Simulation summary

| Crystal | Method | Remark | Result |
|---|---|---|---|
| (NH₃)_Se in free-standing monolayer 2H-WSe₂ | hybrid DFT (HSE06) | the same atoms are lower as another defect; a lower bound, as the guest's own compounds aren't counted; not checked against measurements | formation energy for q = 0, W-rich, with μ_N set by N₂ gas and μ_H by H₂ gas 1.07 eV; formation energy for q = 0, Se-rich, with μ_N set by N₂ gas and μ_H by H₂ gas 2.04 eV |
| As substitutional at the Se site of freestanding single-layer GaSe | r2SCAN+rVV10 | not checked against measurements | E_f (q = 0) vs. solid As and solid Se 1.80 eV |
| Al on S's site in free-standing monolayer 1T-HfS2 | rev-vdW-DF2 | depends on the cell's size; a lower bound, as the guest's own compounds aren't counted; not checked against measurements | formation energy at q = 0 under hafnium-rich conditions with face-centered cubic aluminum as the Al source 1.83 eV; formation energy at q = 0 under sulfur-rich conditions with face-centered cubic aluminum as the Al source 4.18 eV |
| Co-for-B substitution in a suspended h-BN monolayer | hybrid DFT (HSE06) | depends on the cell's size; a hybrid suits the metal reservoir poorly; a lower bound, as the guest's own compounds aren't counted; not checked against measurements | B-rich formation energy for charge state q = 0, with cobalt supplied from its hcp metal 6.10 eV; N-rich formation energy for charge state q = 0, with cobalt supplied from its hcp metal 3.43 eV |
| As_Se point defect in a free-standing Cairo-pentagonal PdSe₂ monolayer | r2SCAN+rVV10 | not checked against measurements | E_f (q = 0) vs. solid As and solid Se 0.72 eV |
| Zr_Mo + H adatom pair in a suspended 2H-MoTe₂ monolayer | hybrid DFT (HSE06) | the same atoms are lower as another defect; not checked against measurements | formation energy when neutral (from hcp Zr, H2 gas and bcc Mo) -0.60 eV |
| Ti substituting for W in an isolated 2H-WS₂ monolayer biaxially compressed by 2% | r2SCAN+rVV10 | a lower bound, as the guest's own compounds aren't counted; not checked against measurements | W-rich formation energy for charge state q = 0, with titanium supplied from its hcp metal -0.22 eV; S-rich formation energy for charge state q = 0, with titanium supplied from its hcp metal -2.73 eV |
| substitutional C on an outer-layer N site of a free-standing MoSi₂N₄ monolayer | hybrid DFT (HSE06) | depends on the cell's size; not checked against measurements | formation energy when neutral (from graphite and N2 gas) 3.74 eV |
| cross-layer V_S–Te_S complex in freestanding single-layer 2H-MoS₂ | hybrid DFT (HSE06) | not checked against measurements | neutral defect formation energy (solid tellurium and α-sulfur references) 4.13 eV |
| Mn_Mo + H adatom pair in a suspended 2H-MoSe₂ monolayer | rev-vdW-DF2 | the same atoms are lower as another defect; a lower bound, as the guest's own compounds aren't counted; not checked against measurements | charge-neutral defect formation energy, Mo-rich, with α-Mn and H₂ gas as the Mn and H references 2.48 eV; charge-neutral defect formation energy, Se-rich, with α-Mn and H₂ gas as the Mn and H references 0.64 eV |
| intralayer interstitial B in free-standing monolayer PtSe₂ (1T phase) | r2SCAN+rVV10 | not checked against measurements | neutral-defect formation energy with μ_B from α-B 1.24 eV |
| Se_S in free-standing puckered monolayer SnS | rev-vdW-DF2 | not checked against measurements | neutral defect formation energy (solid selenium and α-sulfur references) 0.19 eV |
| Si on S's site in free-standing monolayer GaS | r2SCAN+rVV10 | a lower bound, as the guest's own compounds aren't counted; not checked against measurements | neutral defect formation energy (Ga-rich, Si from diamond-structure Si) 2.13 eV; neutral defect formation energy (S-rich, Si from diamond-structure Si) 3.59 eV |